Calculated properties

Crystal, Symmetry, Functional, Remark, Mixing energy relative to In2GaAs3 and Al2GaAs3 in the Imm2 structure [meV/atom]
AlInGaAs3, "Cc, no. 9", DFT-HSE06, doubtful: it includes the strain energy of another functional's geometry, 2.041
Al3InGa2As6, "P1, no. 1", PBE+D3, doubtful: it includes the strain energy of another functional's geometry, 4.214
AlIn3Ga2As6, "P1, no. 1", DFT-PBE, -, 5.766